Simulation summary

1. TaC in Fm-3m, no. 225, Bi diffusion via vacancies, substituting for Ta, as a complex with a vacant Ta site: optB86b-vdW on r²SCAN geometries (remark: not checked against measurements; a saddle isn't fully relaxed; activation energies built on it missed their lab check) E_m (3D) 5.01 eV, energy of the highest solute–vacancy exchange transition state above the lowest-energy solute–vacancy pair 2.63 eV
2. tetragonal TiSrO3, Co at the Ti position, charge -1, spin 2, about C1 symmetry, nucleus: Co with 6 O at 1.85 to 2.03 Å, part of the defect and with the most spin: DD-PBE0 on HSE06 geometries (remark: not checked against measurements; the ground state is unsure; some of the distortion may be the host's own) ⁵⁹Co NQCC 167 MHz
3. (100) surface of Si0.5Ge0.5 in the 2×1 reconstruction with one Cl at each end of every dimer, etch step (*Ge)2GeCl2 → the surface without it + GeCl2(g) (GeCl2 leaving; once the site has reacted with 1 HCl), at the Ge that starts bonded to Cl at 2.17, Cl at 2.18, Ge at 2.45 and Ge at 2.46 Å, whose 2.45 Å bond breaks, whose 2.46 Å bond breaks, 1.22 nm² cell: RPBE//r²SCAN+rVV10 (remark: not checked against measurements; includes the strain of a crowded layer; one random arrangement of the alloy) E(adsorbed products) − E(reactants), before desorption 0.15 eV
4. the reaction HCOOH* → HCOO* + H* on Ir(211) precovered with 1.6 (EtCp) per nm², 1.82 nm² cell: RPBE//rev-vdW-DF2 (remark: the clean surface's cell may differ in width) change in transition-state energy from the clean surface, with both energies relative to the gas 0.03 eV
5. In diffusion in bulk hcp Ru: RPBE (remark: the same calculation in r2SCAN missed its lab check) activation energy for diffusion (including any defect formation energy) 4.43 eV
6. Pd3Be in Cmcm: RPBE + Boltzmann transport (remark: the same calculation in r2SCAN missed its lab check) ρ_ph along the a axis at 673 K 10.2 μΩ·cm, b-axis phonon-limited resistivity at 673 K 15.2 μΩ·cm, ρ_c(673 K), phonon-limited 20.9 μΩ·cm, directionally averaged electron-phonon resistivity at 673 K 14.2 μΩ·cm
7. beta-Ga2O3, vacancy on the O sublattice next to C at the O position, first O site 3-coordinate by Ga, mean 1.91 Å, second O site 4-coordinate by Ga, mean 2.01 Å, spin-only moments 1 μB (charge +1) and 0 μB (charge 0), charge 0 in a higher-lying local minimum: HISS (remark: one charge is never the lowest (negative U); this method missed its lab check) donor level (+1/0) above E_v 4.68 eV, donor level (+1/0) below E_c 0.72 eV
8. TiSi2 in Cmcm, no. 63, In interstitial defect: RPBE on r²SCAN geometries (remark: not checked against measurements; a lower, disordered structure isn't counted; it pushes an atom of Si off its site) dissolution energy of In, referenced to bulk In 5.65 eV
9. Ru2Al3 in I4/mmm, neutral Ru vacancy, rich limits set by the pure elements or spontaneous vacancies, ignoring other compounds: RPBE on r²SCAN geometries (remark: not checked against measurements) defect formation energy (Ru-rich) 2.33 eV, defect formation energy (Al-rich) 0.64 eV
10. amorphous silicon oxycarbide with 9% C and no H (modelled as Si42C10O64), reaction Si-C + HBr → Si-Br + H-C of one molecule with one Si-C bond, at one 1.97 Å bond picked for a low transition state, with the attacked Si bonded to 2 O and 2 C, and the leaving C to 4 Si at angles of 84°, 104° and 129° to the bond, at the transition state: r²SCAN+rVV10 (remark: the glass is a bond-switching model) Bader charge on the attacked Si atom 2.98 e, net atomic charge of the leaving C from Bader analysis -2.32 e, Bader charge on the Br atom of the molecule -0.57 e, Bader charge q(H) of the transferred atom 0.17 e
11. monoclinic HfO2, Nb at the Hf position, charge 0, spin 1/2, about C1 symmetry, nucleus: O with 1 Nb at 2.04 Å and 2 Hf at 2.04 to 2.14 Å, 2.04 Å from the atom with the most spin: HSE06 hybrid DFT ¹⁷O principal hyperfine coupling constant (smallest in magnitude) -5.54 MHz, principal component of A(¹⁷O) with the second-largest magnitude 6.14 MHz, oxygen-17 hyperfine interaction tensor eigenvalue farthest from zero 6.78 MHz, core-polarization contribution to the ¹⁷O isotropic hyperfine coupling constant 1.41 MHz
12. oxidation by aqueous HO2⁻ of the Ge–Ge bond in germanium modeled as a Ge(GeH3)(OH)F–GeH3 cluster, multistep oxidation in 1 M etchant with 3 extra explicit solvent waters: ωB97M-V/SMD//B3LYP-D4 (remark: this method missed its lab check) relative electronic energy of the pre-reactive complex (separated reactants set to zero) -54.3 kJ mol⁻¹, electronic energy change from the separated reactants to the first transition state (forming the Ge-O bond) -41.1 kJ mol⁻¹, E_elec rel. to isolated reactants (INT, adduct) -82.1 kJ mol⁻¹, E_el(product complex) − E_el(separated reactants) -459.2 kJ mol⁻¹